the aqueous equilibrium [Mn(H2O)6]³⁺ ⇌ [Mn(OH)(H2O)5]²⁺ + H⁺ by ωB97M-V/SMD//B3LYP-D4 with no outer waters and a literature proton hydration energy (remark: this method missed its lab check; the method's mean absolute error on like measurements is 4.1 log units) => pKa (25 °C) -14.1, standard free energy of reaction (ΔG°_r, 25 °C) -80.4 kJ mol⁻¹
P at the (11-22)[1-100] symmetric tilt grain boundary in hcp Ru, substituting for Ru, 4.23 solute atoms per nm² by r²SCAN + Landauer transport (remark: this method missed its lab check on pure metals' clean boundaries; may not be converged) => solute contribution to the specific grain boundary resistance 0.341 fΩ m², RA product 0.733 fΩ m², R̄ 55.2 %, area-normalized Landauer conductance 0.7524 ×10¹⁵ S/m²
gaseous MoCl3, 10 Pa in 100 Pa of N2 by unimolecular rate theory on CCSD(T)//PBE0-D3(BJ) (remark: the same calculation in ωB97M-V missed its lab check on main-group rates) => log10 of an upper bound on the summed rates of all one-step unimolecular decomposition channels in s⁻¹ at 100 °C -38.5, log10 of an upper bound on the summed rates of all one-step unimolecular decomposition channels in s⁻¹ at 200 °C -27.7, log10 of an upper bound on the summed rates of all one-step unimolecular decomposition channels in s⁻¹ at 300 °C -20.7, log10 of an upper bound on the summed rates of all one-step unimolecular decomposition channels in s⁻¹ at 400 °C -15.9
Mn + Tc system (two neutral atoms in free space), classical trajectories on the repulsive branch of the lowest potential curve found, at the stated c.m. energy by scalar-relativistic ωB97M-V (remark: not checked against measurements) => cross section for momentum transfer at an energy of 100 eV 3.54 Å², cross section for momentum transfer at an energy of 300 eV 2.32 Å², cross section for momentum transfer at an energy of 1000 eV 1.35 Å², cross section for momentum transfer at an energy of 3000 eV 0.712 Å²
surface reaction MoO2Br2_ads → MoO2Br_ads + Br_ads on Mo(110) with 10.7 × 10¹⁴ cm⁻² of preadsorbed O, in-plane cell area 1.12 nm² by optB88-vdW//rev-vdW-DF2 (remark: the same calculation in rev-vdW-DF2 missed its lab check on clean surfaces' barriers; the layer rearranges into a higher form than its reference, and a lower one may exist; it may split as it lands; the layer has a lower arrangement that the search missed; the barrier may be too high, as the path starts above the reactants' lowest state) => activation energy from the adsorbed reactant 0.64 eV
polar orthorhombic (Pca21) ZrO2 with Al on 9.38% of the cation sites and V on 9.38% of the cation sites, unstressed, one Zr26Al3V3O64 special quasi-random structure, single-domain, long axis labelled 1, positive 3 along the polarization relative to the fluorite parent phase by r²SCAN (remark: not checked against measurements; the polar phase is strongly distorted) => elastic constant C11 134 GPa, elastic constant C22 329 GPa, elastic constant C33 330 GPa, elastic constant C23 128 GPa, elastic constant C13 45 GPa, elastic constant C12 72 GPa
H interstitial near the amorphous Al2O3/amorphous InGaZn4O7 interface, host a-InGaZn4O7, depth from interface 2: 4.4 Å, bonded neighbors: 1 O at q = +1, 1 In and 1 Zn at q = -1, Fermi level: VBM of a-InGaZn4O7, reservoir: H2 molecules by HSE (remark: one site in one model; not checked against measurements) => formation energy, charge state +1 -2.82 eV
CaSi2 (space group R-3m), 0.2 at% Ca above stoichiometry by PBEsol + transition-state theory with r²SCAN vibrations (remark: the same calculation in r2SCAN missed its lab check on diffusion in compounds; a lower path may exist; may not be converged with the cell's size) => Ea(Si, ∥ c, 300 °C) for net transport, non-tracer 4.11 eV, log10 D_Si (cm²/s) at 100 °C, ∥ c, net transport, not tracer -56.3, log10 D_Si (cm²/s) at 300 °C, ∥ c, net transport, not tracer -36.7, log10 D_Si (cm²/s) at 400 °C, ∥ c, net transport, not tracer -31.4
AlH2I adsorbed on Al-terminated Al3Ti(110) by detailed balance with unit sticking on optB88-vdW//rev-vdW-DF2 (remark: the same calculation in rev-vdW-DF2 missed its lab check on binding energies) => log10 k_des(200 °C) in s⁻¹ -3.1, log10 k_des(300 °C) in s⁻¹ 0.4, log10 k_des(400 °C) in s⁻¹ 2.9
N dangling-bond defect (two Si back bonds) near the nitrogen-incorporated SiO2/Si(001) interface, 1.9 Å into the amorphous SiO2 from interface 2, total charge 0, reaction: N-H → bare N + H on a nearby anion by HISS + transition-state theory with a kT/h prefactor (remark: one path at one site in one model; not checked against measurements) => log10 of the forward rate constant (s⁻¹) from the ZPE-corrected barrier at 125 °C -27.7, log10 of the forward rate constant (s⁻¹) from the ZPE-corrected barrier at 400 °C -10.9, base-10 logarithm of the reverse rate constant (s⁻¹) including zero-point energy at 125 °C 5.8, base-10 logarithm of the reverse rate constant (s⁻¹) including zero-point energy at 400 °C 8.9
aqueous [Al(C5H8NO4)(OH)(H2O)4]⁺, octahedral, singlet, ligand bound by 1 carboxyl O, protonated at amine N; ligand, in any protonation state: L-glutamate by ωB97M-V/SMD//B3LYP-D4 with no outer waters => highest occupied orbital eigenvalue εH -10.213 eV, lowest unoccupied MO energy (orbital may be spatially diffuse) 0.532 eV, implicit-solvent free energy of solvation -397.2 kJ mol⁻¹, molecular dipole moment referenced to the center of mass 13.86 D
Al-doped rutile TiO2 with 2 Al replacing Ti and 1 O vacancy per 8 formula units, lowest arrangement found, (110) film strained 50% of the way to the lattice of IrO2, space group Cm by HSE06 on r²SCAN+rVV10 geometries (remark: not checked against measurements) => computed bandgap 3.83 eV
4H-SiC (space group P6₃mc) in which Ga replaces 2.08% of the C atoms (1.0×10²¹ cm⁻³), neutral dopant in a periodic supercell, hexagonal site with 4 Si neighbors, undoped r2SCAN lattice parameters, 3m site symmetry, without SOC by LAK on r²SCAN geometries (remark: not checked against measurements; another form is close in energy, and other methods may prefer it; the valence band edge is ill-defined) => computed mean energy of the lowest minority-spin impurity band in the gap (above the valence band edge) 0.78 eV, computed bottom of the lowest minority-spin impurity band in the gap (above the valence band edge) 0.75 eV, computed top of the lowest minority-spin impurity band in the gap (above the valence band edge) 0.80 eV, occupation of the lowest in-gap minority-spin impurity band 100 %, share on Ga of the lowest minority-spin impurity band in the gap 30 %, contribution of the neighbors of Ga to the lowest minority-spin impurity band in the gap 26 %
monoclinic HfO2(-111) with hydroxyl coverages of 2.3 OH/nm² (terminal) and 2.3 OH/nm² (bridging), reaction O-H* + O-MoO2Cl* → (O)2MoO2* + HCl (later ligand exchange; following O-H* + MoO2Cl2 → O-MoO2Cl* + HCl; the grafted Mo is bonded to two O of the surface), A = 1.31 nm² per surface cell by rev-vdW-DF2//r²SCAN+rVV10 (remark: r2SCAN+rVV10 missed its lab check on barriers; a higher saddle may lie on the way; a lower path may exist; the saddle may be that of another motion) => activation barrier 3.00 eV, reverse barrier height with respect to an intermediate 0.44 eV
Ni3Si (space group Pm-3m), boron trapped by the silicon vacancy, B coordinated by 12 Ni by r²SCAN (remark: not checked against measurements) => Eb of interstitial B to the vacancy (no ZPE, Eb > 0 for attraction) 2.20 eV, interstitial B–vacancy binding energy including zero-point energy (positive = attractive) 2.31 eV
interstitial oxygen in amorphous indium gallium zinc oxide (In:Ga:Zn = 3:2:1), at a site where it rests at charge 0 as a peroxide ion, with O bonded to In at 2.11 Å, In at 2.34 Å, In at 2.56 Å, and O bonded to In at 2.17 Å, In at 2.26 Å, In at 2.31 Å by HSE06 (relaxed in HSE06) (remark: a learned potential made the glass; not checked against measurements, and a related check on crystals missed; one site in one model; includes a lasting rearrangement of the glass) => correlation energy U -0.70 eV